Computed values

Crystal	Space group	Case	Method	Theoretical VBM–CBM gap [eV]
CaPbCu4O6	Pmm2, #25	-	PBEsol	0.00
VPd6In	P4/mmm, #123	under 5 GPa	HSE06	0.00
LaAuTe2	Pc	-	optPBE-vdW	1.29
NaLaNb2O6	P4/mmm, #123	-	PBEsol	0.00